{"compound": "Bi2NiZr4", "space_group": "I4/mcm, No. 140", "system": "(101)-oriented surface, 11.5 Å thick layer", "method": "r2SCAN+rVV10", "remark": "doubtful: it includes the strain energy of another functional's geometry", "surface formation energy [J/m2]": 1.63}